Calculated properties

According to a mean-field microkinetic model on optB88-vdW//rev-vdW-DF2 (worse than guessing on published processes), thermal atomic layer deposition of Ir by sequential exposure of Ir(111) to (η⁵-C₅H₅)Ir(η⁴-C₄H₆) and CH3CH(CH3)OH (doses: 10 Pa for 2 s then 100 Pa for 10 s, with 5 s purges) (remark: this model missed its lab check; the model has no sink for the precursor's carbon, so any that stays limits growth; no growth of Ir, with solid C favoured; that may be false, as this functional puts deposition too far uphill) has a net Ir growth per cycle (100 °C) of 0.00 atoms/nm², a net Ir growth per cycle (200 °C) of 0.00 atoms/nm², a net Ir growth per cycle (300 °C) of 0.00 atoms/nm² and a net Ir growth per cycle (400 °C) of 0.00 atoms/nm².